Simulation summary

ωB97X-D3(BJ) gives an intermediate of the gas-phase ligand exchange Ta(CH3O)5 + AlH3 → TaH(CH3O)4 + AlH2(CH3O) (singlet, with both the old and the new bonds) a Ta-O distance (bond that the reaction breaks) of 2.15 Å, a Ta-O Mayer bond order (bond that the reaction breaks) of 0.47, a Al-H distance (bond that the reaction breaks) of 1.69 Å, a Al-H Mayer bond order (bond that the reaction breaks) of 0.56, a Ta-H distance (bond that the reaction forms) of 2.03 Å and a Ta-H Mayer bond order (bond that the reaction forms) of 0.40.

ωB97X-D3(BJ) gives gaseous Ta(O)Me⁺ (doublet, cation of: methyloxotantalum) a Ta-O distance of 1.667 Å, a Ta-C distance of 2.080 Å and a C-Ta-O angle of 100 degrees.

B3LYP-D4/C-PCM predicts that the second intermediate in the aqueous cleavage of the Ta-O bond of TaO(OH)2-OTaO(OH)2 (a cluster model of Ta2O5) by HF with H3O⁺ (3 further explicit waters, etchant at 1 mol/L, its parts already together, a path on which the metal first binds the new group; at this point: with the bond whole and a new group other than water on the metal) has a Ta-O distance (bond to the leaving group) of 2.137 Å, a Ta-F distance (new bond) of 1.955 Å and an angle between the new bond and the bond to the leaving group of 83 degrees.

B3LYP-D4/C-PCM gives the second intermediate in the aqueous cleavage of the Ta-O bond of TaO(OH)2-OTaO(OH)2 (a cluster model of Ta2O5) by NH2OH (by its O) (3 further explicit waters, etchant at 1 mol/L, a path on which the metal first binds the new group; at this point: with the bond whole and a new group other than water on the metal) a Ta-O distance (bond to the leaving group) of 2.152 Å.